Calculated properties

* yttrium scandium indium nitride (YScIn₂N₄) [P2₁/m], (0 1 0) face, 6.6 Å thick film: DFT (PBEsol) ionization potential 4.17 eV
* Ti-Mo-Co compound Ti₃MoCo₂, (101) thin film, parent-cubic {310} orientation, with a thickness of about 9 Å: DFT (PBEsol) density of states within about 0.2 eV of the Fermi level 1.106 states/eV per atom
* NbCo4Al [F-43m], Ta substituting for Nb, 1 in 4: WC density of states within about 0.4 eV of the Fermi level 1.253 states/eV per atom, spin polarisation near the Fermi level -3.66 %, net spin moment of the cell 1.082 μB, largest spin moment on one atom 0.080 μB
* yttrium ruthenium iridium silicide (YRuIrSi₂) [I4̄m2], neutral Y vacancy (VY), periodic cell with 25 atoms: SG4 density of states within about 0.4 eV of the Fermi level 0.413 states/eV per atom
* Ag5Al3 [C2/m], (100) surface, 13.9 Å film: r2SCAN meta-GGA surface energy 0.88 J/m²
* Ta-W-Cu compound Ta₂WCu, (110) thin film, thickness ~9 Å, Pt replacing the outermost Cu atoms: rev-vdW-DF2 density of states within about 0.2 eV of the Fermi level 0.785 states/eV per atom
* gold indium antimonide (Au₃In₅Sb) [Imm2], (0 1 0) face, 13.9 Å thick film: HSE06 hybrid DFT work function 4.16 eV
* lisiguangite (CuPtBiS₃), (0 0 1) face, 6.2 Å thick film: DFT (PBEsol) ionization potential 5.16 eV
* Sc₃PTe [P2₁/m], substitutional Br impurity at the Te site (BrTe), substituted fraction x = 1/6: DFT (PBEsol) (remark: doubtful: it relaxed to a cell whose proportions differ from the given one's by over 8%) density of states within about 0.4 eV of the Fermi level 0.819 states/eV per atom
* LaSc3Al8 [P3m1], neutral Sc vacancy (next to 12 Al, 1 La and 3 Sc), 36-atom cell, from the pure elements: r2SCAN meta-GGA defect formation energy 2.77 eV
* lanthanum bismuth telluride (LaBiTe) [P4/nmm], substitutional P impurity at the Te site (PTe), substituted fraction x = 1/8: MS2 calculated gap between filled and empty levels 0.000 eV
* NiV2F12 [P-1], neutral V vacancy, 45-atom cell: DD-r2SCANH (remark: doubtful: the run may have ended in a false, metastable or unconverged electronic or spin state) net spin moment of the cell 9 μB
* BaGa4Al3 [P4/mmm], Hg substituting for Al (8-fold site), 1 in 12: r2SCAN+SOC density of states within about 0.4 eV of the Fermi level 0.275 states/eV per atom
* Sc₂HfNiCu₂Al₃ [Amm2], (0 1 0) face, 6.0 Å thick film: DFT (PBEsol) density of states within about 0.2 eV of the Fermi level 1.016 states/eV per atom
* cerium cobalt antimonide (CeCoSb₂) [P4/nmm], (1 0 0) face, 6.5 Å thick film: DFT (PBEsol) mean distance to the nearest neighbour 2.710 Å, distance between the film's outermost nuclei 4.419 Å, shortest distance between two atoms 2.438 Å
* In₆GaAs₂Sb₅ [Cm], neutral As vacancy (VAs) (next to 3 Ga and 1 In), vs. pure elements, 42 atoms/cell: r2SCAN meta-GGA defect formation energy 2.14 eV
* RbCuCl₃ (rubidium copper trichloride) [I4/mcm], (1 0 0) face, 10.5 Å thick film: BEEF-vdW work function 6.65 eV
* platinum silver bismuth oxide (PtAgBi₂O₆) [R3]: HSEsol (remark: doubtful: the average over energy may be far from the value at the Fermi level itself, and can even change the other way) density of states within about 0.4 eV of the Fermi level 0.232 states/eV per atom
* radium gallium bromide (RaGa₂Br₆) [R3], 2D form, N = 2 layers: mTASK (remark: doubtful) mean electron mass 3.39 electron masses
* Y-Cu-Al compound Y₂CuAl₃ [P3m1]: r2SCAN meta-GGA lattice constant a 4.446 Å, lattice constant c 7.229 Å, density 4.325 g/cm³, mean distance to the nearest neighbour 2.732 Å, shortest distance between two atoms 2.594 Å
* ordered Cs₀.₅Rb₀.₅NbN₂ [F4̄3m]: BEEF-vdW Poisson's ratio (Hill average) 0.356, longitudinal speed of sound in a polycrystal 5.595 km/s, transverse speed of sound in a polycrystal 2.647 km/s, elastic Debye temperature 315.3 K
* Sc-Hf-Zn compound ScHfZn₂, (110) thin film, thickness ~9 Å, Zr replacing the outermost Hf atoms: HSE06 hybrid DFT calculated band gap 0.00 eV
* Sc-Ag-Ga compound ScAgGa [Immm], (1 0 0) face, 8.9 Å thick film: HSE06 hybrid DFT density of states within about 0.2 eV of the Fermi level 0.566 states/eV per atom
* Cs4CrSe4 [I-42m]: HSE06 hybrid DFT largest spin moment on one atom 2.501 μB